Formula & Symmetry & Case & Method & Remark & Result \\
\hline
adsorbate-free Pt(111) surface & - & ordered monolayer of the sulfonic acid C6H6O3S (R-SO3H → RSO3* + ½ H2, R = phenyl), molecular coverage 5 nm⁻², 2 per periodic cell & BEEF-vdW on rev-vdW-DF2 geometries & this kind of calculation missed its lab check; such changes were mostly too negative; includes a rearrangement of the surface & ΔΦ -2.76 eV \\
α-cristobalite SiO$_{2}$(101), single-silanol coverage 4.9 OH/nm² & - & one impact of a neutral 50 eV Ar atom, incident at 0° to the surface normal, trajectory 0.60 Å from H (height 0.1 Å above the top) and 1.31 Å from O (depth 0.3 Å below the top), 0 K slab & r2SCAN molecular dynamics & the total energy wasn't well conserved; the slab is thin for this impact; one trajectory, not a mean & residual kinetic energy of the retained atoms when the run ends at 273 fs 10.03 eV; end-of-run PE gain (after 273 fs) 16.61 eV; total energy absorbed by the damping that represents the bulk at the final time of 273 fs 24.44 eV \\
β-phase Si$_{3}$N$_{4}$(0001) at coverages of 6.0 NH$_{2}$ nm⁻² and 6.0 NH nm⁻² & - & reaction N-H* + N-Sn(NMe2)3* → (N)2Sn(NMe2)2* + HNMe2 (later ligand exchange; following N-H* + Sn(NMe2)4 → N-Sn(NMe2)3* + HNMe2; the grafted Sn is bonded to one NH of the surface), lateral cell size 1.50 nm² & r2SCAN+rVV10 & charges from the smooth valence density & atoms-in-molecules (Bader) charge on the reacting hydrogen in the activated complex 0.49 e; atoms-in-molecules (Bader) charge on the reacting tin in the activated complex 2.12 e \\
MgF$_{2}$(s) & P42/mnm & etch reaction MgF2(s) + N2H4(g) → MgF2(N2H4)(g) & RPBE//r2SCAN+rVV10 & only r2SCAN+rVV10 has a lab check's verdict & overall reaction energy, normalized per atom removed 1.96 eV \\
NaCl & Fm-3m & shear plane (111), shear direction [11-2], remaining stresses zero & r²SCAN & past the first instability in r2SCAN & Na-Cl bond length (most elongated bond of this type) under a shear strain of 28% 3.053 Å; Na-Cl bond length (most elongated bond of this type) under a shear strain of 31.5% 3.101 Å; Na-Cl bond length (most elongated bond of this type) under a shear strain of 35% 3.150 Å; Na-Cl bond length (most elongated bond of this type) under a shear strain of 38.5% 3.202 Å; Na-Cl bond length (most elongated bond of this type) under a shear strain of 42% 3.257 Å; Na-Cl bond length (most elongated bond of this type) under a shear strain of 45.5% 3.315 Å \\
2H-WSe$_{2}$ & - & interstitial chromium (Cr$_{i}$) & HSE06 & a lower state may be missing; less sure for a partly filled d or f shell; a charge may not be stable; this method missed its lab check & trap level E$_{t}$ − E$_{v}$ (+1/+2) 0.06 eV \\
hydroxyl-covered α-Al$_{2}$O$_{3}$(1-102) bearing 4.1 bridging and 4.1 terminal OH per nm² & - & surface O atom (bonded to H and Al, and to Al of the adsorbate; accepting an H bond from O; level with the adsorbate-free surface's top heavy atom) beside reacted AlMe3 (split into C2H6Al (on Al and O) and CH3 (on Al)), θ = 0.82 nm⁻² & r2SCAN ΔSCF on r2SCAN+rVV10 geometries & its lab check passed, but had no case like this; other products may be lower & O 1s core-level binding energy (CLBE, from the surface's pre-adsorption vacuum level, aligned to one measured peak) 538.12 eV; O 1s core-level shift with respect to the substrate line 2.30 eV; initial-state contribution to the O 1s core-level shift relative to the substrate peak 1.47 eV; final-state term of ΔE$_{B}$(O 1s) relative to the substrate peak 0.83 eV \\
amorphous GaZnO_x (Ga/Zn = 1/5) & - & Zn atom (bonded to 4 O; 3.12 Å from the defect) at an O vacancy holding one H (charge -1; as H on metal; the missing O was bonded to 5 Zn; nearest metals Zn at 2.0 Å, Zn at 2.0 Å, Zn at 2.2 Å, Zn at 2.4 Å and Zn at 2.5 Å) & r²SCAN & not checked against measurements; a learned potential made the glass; it may ionize in a larger cell; metals trap two of the electrons, and in HSE06 such forms are almost never as stable as charge +1; without the cell's charged background, about 0.2 eV higher per unit of positive charge; with the core hole its sign may differ & initial-state chemical shift of the Zn 1s binding energy from its mean in the defect-free film 0.17 eV; change in the atom's initial-state Zn 1s binding energy on introducing the defect -0.08 eV \\
hydroxylated hexagonal La2O3(0001), with 10.0 OH per nm² & - & etch step HF(g) → F (on 1 La) + H (on 1 OH), with the surface's La-O parted (HF splitting its H-F bond, starting over La and O), 1.20 nm² slab model & r2SCAN+rVV10 & not checked against measurements; other bonds change too; the surface has many forms, and lower ones may exist; the surface is metastable, as it has a lower form & lowest-energy-product ΔE for the same dissociation, from separated reactants, bonding may differ from the equation -1.89 eV \\
wurtzite GaN & P6$_{3}$mc & palladium-on-gallium substitution (Pd$_{Ga}$), charge -1, spin 1, about Cs symmetry, nucleus: N with 3 Ga at 1.90 to 1.91 Å and 1 Pd at 2.14 Å, 2.14 Å from the atom with the most spin & HSE06 & - & net p-electron spin within the atom's projector augmented-wave sphere 0.145 electrons \\
LiF(100) & - & ligand transfer F* + SiCl3(CH3) → Cl* + SiFCl2(CH3), which hands Cl to a top Li atom (originally bonded to 5 F), A = 1.18 nm² per surface cell & r2SCAN+rVV10 & the product has a lower form & length of the newly formed Cl-Li bond in the product 2.28 Å \\
V_As near the interface of coherently strained Al$_{0.25}$Ga$_{0.75}$As on GaAs(001) & - & 9.2 Å from the interface 1 plane, in GaAs, coordinated to 4 Ga & HSE06 & one site in one model; a metastable level; the defect moves or rebonds away from this site; not converged with the cell's size; this method missed its lab check; includes rebonding & vertical charge transition level above the GaAs VBM (charge -1 → -2) 1.60 eV; Franck-Condon relaxation energy in charge state -2 after the vertical transition from -1 0.42 eV; vertical charge transition level above the GaAs VBM (charge -2 → -1) 0.39 eV; Franck-Condon relaxation energy in charge state -1 after the vertical transition from -2 0.79 eV; 1D configuration coordinate offset ΔQ, charge states -1/-2 18.9 amu^½ Å \\
the reaction CH3CH2OH* → CH2CH2OH* + H* on Ru(0001) precovered with 1.3 hfac per nm² & - & 1.59 nm² cell, hfac: hexafluoroacetylacetonate & r2SCAN+rVV10//rev-vdW-DF2 & not checked against measurements & energy change of the surface reaction, each species adsorbed on its own -0.25 eV \\
8-formula-unit SrTiO$_{3}$ perovskite supercell with 1 Na substituted for Sr and 1 Ta for Ti & - & single SQS, zero stress, space group Cm, pseudocubic a ≤ b ≤ c & LDA & not checked against measurements; its symmetry isn't settled; omits the quantum motion that keeps real SrTiO3 non-polar; includes local shifts around the defects & polar displacement parallel to a averaged over titanium sites 0.034 Å; mean Ti polar displacement along the b axis 0.046 Å; average polar displacement of Ti along c 0.046 Å \\
second transition state in the aqueous cleavage of the Si-C bond of Si(OH)3-CH3 (a cluster model of a low-k organosilicate) by acid hydrolysis with H3O⁺ & - & 1 further explicit water, etchant at 1 mol/L, dissociative path; at this point: H transfer & ωB97M-V/SMD//B3LYP-D4 & - & Si–C(leaving group) Wiberg bond index 0.03; IAO-derived charge of the silicon center 1.98 e; IAO charge on the leaving C -0.68 e \\
reaction 2 MoOCl4(g) + B2H6(g) → Mo(s) + MoO2Cl2(g) + 2 BCl3(g) + 3 H2(g) & - & - & ωB97M(2) with measured sublimation enthalpies & the same calculation in ωB97M-V missed its lab check & reaction enthalpy ΔH at T = 298 K -3.44 eV \\
monoclinic ZrO$_{2}$ & P2$_{1}$/c & complex of a germanium-on-zirconium substitution and a gallium-on-zirconium substitution (Ge$_{Zr}$–Ga$_{Zr}$), charge 0, spin 1/2, about C1 symmetry, nucleus: O with 1 Ga at 1.91 Å and 2 Zr at 2.21 to 2.25 Å, 2.26 Å from the atom with the most spin & PBEsol on HSE06 geometries & a lower, rearranged state exists & isotropic ¹⁷O hyperfine constant A$_{iso}$ -46.7 MHz; ¹⁷O dipolar hyperfine coupling T (A∥ = a$_{iso}$ + 2T) -59.4 MHz; oxygen-17 quadrupole coupling constant (QCC) -4.34 MHz; net spin within the atom's Voronoi cell 0.382 electrons \\
reaction Ir(MeCp)(cod)* → Ir(MeCp)* + cod* on Ir(111) precovered with 7.4 O per nm² & - & 1.61 nm² cell, cod: 1,5-cyclooctadiene & harmonic transition-state theory on r2SCAN+rVV10//rev-vdW-DF2 & the same calculation in rev-vdW-DF2 missed its lab check on clean surfaces' barriers; includes a transfer of charge that depends on the cell, and is probably overstated; DFT didn't follow the whole path; may be too fast, as any rise to the separated fragments isn't counted & log10 k$_{fwd}$ (s⁻¹) at 200 °C -5.8; log10 k$_{fwd}$ (s⁻¹) at 300 °C -2.4; log10 k$_{fwd}$ (s⁻¹) at 400 °C 0.1 \\
diamond cubic Si & Fd-3m & complex of interstitial chlorine and a sulfur substitutional (Cl$_{i}$–S$_{Si}$), charge 0, Cs symmetry, atom: the defect's S, with 2 Si as neighbours & r²SCAN & - & ω$_{E}$ (stiffest axis, all other atoms clamped) 374 cm^-1; ν̃_E (intermediate-stiffness axis, all other atoms fixed) 262 cm^-1; lowest vibrational wavenumber from the single-atom partial Hessian (all other atoms frozen) 198 cm^-1; highest single-atom vibrational wavenumber in a 64-site cell with one k-point and all other atoms frozen 375 cm^-1 \\
H-covered Ge(110) with one adatom bound to each topmost Ge & - & etch step (*Ge)(*GeH)GeF2 + F2(g) → (*GeH)GeF3 + *GeF (F2 breaking the Ge-Ge back bond; once the site has reacted with 1 HF), 1.36 nm² slab model & rev-vdW-DF2//r2SCAN+rVV10 & not checked against measurements & reaction energy from separated reactants to product -6.29 eV \\
short-circuited metal-insulator-metal stack (metal: Mo(110), insulator: wurtzite Al$_{0.67}$Sc$_{0.33}$N(0001)) & - & 8 cation planes thick, ordered alloy with zigzag chains of the rarer cation, bcc Mo strained to fit the film, abrupt single-domain model, with 1/3 N removed and 1/3 O added for each outermost cation at its top interface, polarized toward the top interface, planes counted from the interface that the polarization points away from & r2SCAN+rVV10 & not checked against measurements & mean QTAIM charge of the cations in cation plane 1 2.18 e; mean QTAIM charge of the cations in cation plane 2 2.23 e; mean QTAIM charge of the cations in cation plane 3 2.23 e; mean QTAIM charge of the cations in cation plane 4 2.23 e; mean QTAIM charge of the cations in cation plane 5 2.23 e; mean QTAIM charge of the cations in cation plane 6 2.23 e \\
an extra Ga atom in amorphous LaAlO3 & - & charge +2, Fermi level at mid-gap, mean over cells' lowest sites & r²SCAN & not checked against measurements; a learned potential made the glass; the glass settled further in some cells & dissolution energy relative to bulk Ga 1.03 eV; solution energy relative to a free Ga atom -1.81 eV \\
Si-O bond-breaking step in wet etching of Ga silicate by aqueous HF (cluster model SiF$_{3}$-OGa(OH)$_{2}$(H$_{2}$O)) & - & microsolvated by 3 extra waters, 1 mol/L etchant, associative route & PBE0-D3(BJ)/SMD//B3LYP-D4 & this method missed its lab check; the change with temperature is unreliable; the metal has fewer neighbors than in many solids, so may react far more easily than its film; the metal may hold too few waters; forms with a further bridge, which can be much lower, were left out & common logarithm of the transition-state theory (TST) rate per bond per second in 1 molar etchant at 80 °C 7.3 \\
gas-phase silylation Cu(P(CH3)3)(acac) + Si2H6 → Cu(P(CH3)3)(SiH3) + SiH3OC(CH3)(CHC(CH3)(O)) & - & acac: acetylacetonate & ωB97X-D3(BJ) & - & entropy change from separated reactants to the transition state on the singlet potential energy surface at 298 K and 1 bar -191.0 J/(mol K); ZPVE term in the enthalpy barrier for the singlet channel with respect to infinitely separated reactants 6.6 kJ/mol \\